r²SCAN ΔSCF on r²SCAN+rVV10 geometries run on pristine cobalt (0001) substrate, surface Co atom (bonded to 9 Co, and to N of the adsorbate; 0.1 Å above the adsorbate-free surface's top heavy atom) beside the adsorbed product of the step NH3 → NH2* + H* (NH3 dissociates at a bond to H), surface coverage 1.19 nm⁻² (remark: its calibration, in a metal, may not carry over; the product may have lower forms; about the mean of a spin-split line) finished: Co 2p3/2 core-level binding energy (CLBE, Fermi-level reference, aligned to one measured peak) = 778.44 eV